First-principles data

## AlN, N monovacancy next to a Zn dopant on an Al site, charge +1, spin 1/2, about Cs symmetry, nucleus: Zn with 3 N at 1.95 to 1.97 Å, part of the defect, 3.38 Å from the atom with the most spin
HSE06 results
remark: the isotropic part lacks core polarization
principal ⁶⁷Zn hyperfine value (smallest in size): -4.10 MHz
principal ⁶⁷Zn hyperfine value (middle in size): -4.87 MHz
principal ⁶⁷Zn hyperfine value (largest in size): 10.1 MHz

## ZnO, In dopant on a Zn site next to a Cu dopant on a Zn site, charge +1, spin 1/2, about C1 symmetry, nucleus: Zn with 4 O at 1.94 to 2.00 Å, 3.34 Å from the atom with the most spin
HSE06 results
remark: the isotropic part lacks core polarization
principal ⁶⁷Zn hyperfine value (smallest in size): -1.48 MHz
principal ⁶⁷Zn hyperfine value (middle in size): -1.92 MHz
principal ⁶⁷Zn hyperfine value (largest in size): -2.07 MHz

## alpha-Al2O3 (space group R-3c), Y on Al's site next to Zn on Al's site, charge +2, spin 3/2, about C1 symmetry, nucleus: Zn with 4 O at 1.88 to 2.05 Å, part of the defect, 2.49 Å from the atom with the most spin
HSE06 results
remark: the ground state is unsure; the isotropic part lacks core polarization
principal ⁶⁷Zn hyperfine value (smallest in size): -8.15 MHz
principal ⁶⁷Zn hyperfine value (middle in size): -8.50 MHz
principal ⁶⁷Zn hyperfine value (largest in size): -10.1 MHz